| Crystal | Symmetry | Case | Method | Strain energy [meV atom⁻¹] | σ (uniaxial, tension positive) [GPa] |
|---|---|---|---|---|---|
| AgCuMgSnTe4 | I-4 | uniaxial [001] strain of -2% | LDA | 1.116 | -0.571 |